{"compound": "Ta(NMe2)5 adsorbed on bare W(110)", "system": "coverage 0.88 per nm², reacted: split into TaC8H24N4 (on W) and C2H6N (on W), 1 Ta-N bond opened", "method": "rev-vdW-DF2", "remark": "the same calculation in r2SCAN+rVV10 missed its lab check; other products may be lower", "reaction energy for chemisorption from the gas, with reaction at the surface (negative = exothermic) [eV]": -3.04}
{"compound": "β-Si3N4(0001) functionalized with NH2 at 6.0/nm² and NH at 6.0/nm²", "system": "band of the symmetric Si-Cl stretch of Cl bonded to Si (mixed with the skeletal bend at Si bonded to C, two Cl and N; one mode per cell) at the reacting site after the step N-H* + Si(nPr)Cl3 → N-Si(nPr)Cl2* + HCl, in-plane cell area of 1.5 nm²", "method": "PBEsol", "remark": "the product may have lower forms", "average length of the stretching bonds [Å]": 2.081}
{"compound": "La,Sc-codoped polar orthorhombic (Pca2_1) Hf0.5Zr0.5O2 with La on 6.25% and Sc on 6.25% of the cation sites and compensating vacancies on 3.12% of the O sites", "system": "cell and ions relaxed to zero stress, single Hf14Zr14La2Sc2O62 SQS cell", "method": "PBEsol", "remark": "not checked against measurements; the polar phase is strongly distorted", "computed band-gap energy (counting any defect levels) [eV]": 3.77}
{"compound": "gas-phase dissociative ionization e⁻ + Ru(CO)(CNMe) → Ru(CNMe)⁺ + CO + 2 e⁻", "system": "CNMe: methyl isocyanide", "method": "CCSD(T)//ωB97X-D3(BJ)", "remark": "not checked against measurements; a large triples correction; a ground state's spin is unsure", "0 K thermochemical threshold energy [eV]": 8.38}
{"compound": "HCOO on O-precovered Ru(0001) (11.8 O/nm²)", "system": "in-plane cell area 1.02 nm²", "method": "RPBE//rev-vdW-DF2", "remark": "the same calculation in rev-vdW-DF2 missed its lab check on clean surfaces", "formation energy w.r.t. H2O(g) + CH4(g) + H2(g) [eV]": 2.88, "change in adsorption energy relative to the clean surface (positive = weaker binding) [eV]": 1.31}
{"compound": "amorphous-phase InGaZnO4", "system": "O atom (neighbours Zn at 2.02 Å (which has 4 O), In at 2.11 Å (5 O), In at 2.12 Å (5 O), In at 2.27 Å (5 O); 2.54 Å from the defect) at an O vacancy (charge +2; the missing O was bonded to 3 In; nearest metals In at 2.1 Å, In at 2.2 Å, In at 2.2 Å, Zn at 3.0 Å and In at 3.2 Å)", "method": "HSE06 on r²SCAN geometries", "remark": "such values missed their lab check; a learned potential made the glass", "oxygen-17 quadrupolar coupling C_Q [MHz]": 2.82, "EFG tensor asymmetry": 0.66}
{"compound": "2×1-reconstructed Si(001), otherwise H-terminated", "system": "reaction SiHCl(g) → SiHCl* (addition to dangling bonds; the Si atom bridges the two sites) at the two atoms of one dimer (bare Ge and bare Ge), A = 2.36 nm² per surface cell", "method": "r²SCAN+rVV10", "remark": "other bonds change too", "ZPE correction to the reaction energy, separated reactants → product [eV]": 0.07}
{"compound": "alpha-quartz SiO2", "space_group": "P3221", "system": "Te on O's site, net spin 2 μB at charge +2 and 1 μB at charge +1, in a metastable form at charge +2", "method": "r2SCAN", "remark": "the carrier changes its orbital on the way; one vibration describes it poorly; such barriers missed their lab check, and real ones can be far lower", "classical barrier for hole capture at charge state +1 (configuration-coordinate diagram) [eV]": 0.53}